DFT results

According to DFT-PBE, a sheet of CdCaCl4 has an ionization potential of 8.07 eV.

According to HSE06@PBE, an isolated sheet of GeSb2Se2Te2 (biaxial strain ε_∥ = -0.75%) (remark: doubtful) has an ionization potential of 5.86 eV.

According to rSCAN, an isolated sheet of PtSSe (remark: doubtful) has an ionization potential of 6.68 eV.

According to DFT (LDA), an isolated sheet of BiSbTe3 (biaxial strain ε_∥ = +1%) has an ionization potential of 5.35 eV.